At the r2SCAN meta-GGA level, CaMg7Ni5 [Imm2] shows a lightness (L*) of 79, a redness (a*) of 7, a CIELAB yellow-blue coordinate b* of -5 and a chroma in the CIE L*a*b* colour space of 9.

According to r2SCAN meta-GGA, La2ScCu2 [P4/mbm] has a lightness (L*) of 76, a redness (a*) of 8, a CIELAB yellow-blue coordinate b* of 5 and a chroma in the CIE L*a*b* colour space of 9.

At the r2SCAN meta-GGA level, Ta4Sn [C2/m] shows a lightness (L*) of 79, a redness (a*) of 0.00, a CIELAB yellow-blue coordinate b* of 3 and a chroma in the CIE L*a*b* colour space of 3.

At the r2SCAN meta-GGA level, HfCuAl [Imma] shows a lightness (L*) of 78, a redness (a*) of 0.00, a CIELAB yellow-blue coordinate b* of 12 and a chroma in the CIE L*a*b* colour space of 12.